Computed values

Crystal; Space group; System; Theory; Remark; Result
cubic ordered BaZr0.5Ti0.5O3; Fm-3m, #225; -; PBEsol; -; formation energy -3.34 eV/atom
monoclinic ordered In0.5Al1.5O3; Pm, #6; -; SevenNet-l3i5 (machine-learned potential); -; formation energy -2.48 eV/atom
tetragonal ZrSi4GeN8; I-4, #82; (001) biaxial strain, ε = -1.6%; PBE; doubtful; hole mass (harmonic mean over directions) 2.064 m_e
hexagonal MoSeTe; P63mc, #186; -; r2SCAN+rVV10; -; bulk modulus 45 GPa
tetragonal TaWCo6; P4/mmm, #123; (001) biaxial strain, ε = -0.8%; LDA; -; density of states within about 0.2 eV of the Fermi level 0.959 states/eV per atom
Hf3ZrO8; Amm2; +3% uniaxial strain along [001]; PBEsol; without LO-TO splitting; highest zone-center phonon frequency 691 cm-1
In3GaPSb3; Pmm2; +0.75% biaxial strain in the (001) plane; MACE-MPA-0 (machine-learned potential); -; lowest optical phonon at the zone centre (negative if imaginary) 42.51 cm⁻¹
hexagonal TaMoS4; P-6m2, #187; (0001) biaxial strain, ε = -1%; PBE+D3(BJ); -; volume 17.7 Å³/atom